DFT results

| Crystal | Symmetry | Case | Method | Remark | Result | expt. |
|---|---|---|---|---|---|---|
| TiMoCoAl5 | P4/mmm | +1% uniaxial strain along [100] | EAM (force field) | - | V/N 16.1 A^3/atom | - |
| trigonal tellurium | P3121, No. 152 | shear strain of +2.25% between the [1-100] and [11-20] directions | PBEsol+D3(BJ) | - | lowest Γ-point phonon frequency excluding acoustic modes (imaginary reported as negative) 78.32 cm-1 | - |
| tetragonal titanium nitride | I4/mmm, No. 139 | - | SevenNet-l3i5 (machine-learned potential) | doubtful: it includes the strain energy of another functional's geometry | E_f -1.42 eV atom⁻¹ | TiN (Fm-3m): formation enthalpy -337.86 kJ/mol (298 K) |
| cubic tungsten disulfide | Fd-3m, No. 227 | - | PET-MAD-S 1.6 (machine-learned potential) | - | bulk modulus K 90 GPa | WS2 (P63/mmc): bulk modulus 61 GPa |